Simulation summary

AlN (P6$_3$mc), ordered alloy with In substituting for 1 of 8 Al atoms, wurtzite structure, neutral Al7InN8 cell of symmetry P3m1, in tension along [0001], other stresses relaxed; r²SCAN; minimum Al–N distance at maximum stress among atoms that are neighbors in the unstrained crystal 1.88 Å; maximum Al–N bond length at peak stress (bonds as defined in the unstrained crystal) 2.36 Å; minimum In–N distance at maximum stress among atoms that are neighbors in the unstrained crystal 2.13 Å; maximum In–N bond length at peak stress (bonds as defined in the unstrained crystal) 2.27 Å